Simulation summary

## reaction SiH2I* → SiHI* + H* on Si-terminated ZrSi2(021) (axes c < a < b)
rev-vdW-DF2 results
d(Si–H) at the transition state for the bond being cleaved: 1.76 Å
magnitude of the imaginary vibrational wavenumber at the saddle point, slab kept rigid: 272 cm⁻¹
q$_{ads}$(TS), net Bader charge: -0.58 e
zero-point energy correction to the forward activation energy: -0.09 eV